{"formula": "SrTa2S4O2", "sg": "C2", "xc": "DFT (r2SCAN)", "hole mass (harmonic mean over directions) [m_e]": 1.015, "highest zone-centre vibration of the computed cell [cm⁻¹]": 635.8}
{"formula": "trigonal NbPt3Se2Te6", "sg": "P3m1", "xc": "r2SCAN+rVV10", "formation energy [eV/atom]": -0.2}